SrPbMgMoO₆ (#82)
functional: r2SCAN+rVV10
remark: doubtful: the cell and its end members may not have kept one structure
energy of mixing from Sr2MgMoO6 and Pb2MgMoO6 in the I4/m structure: -0.899 meV/atom